Computed values

Crystal	Space group	Theory	Bulk modulus [GPa]
SnPbMg₂S₄	P2/m	GGA-PBEsol	68
Au₄LaCa	Imm2	GGA-PBEsol	88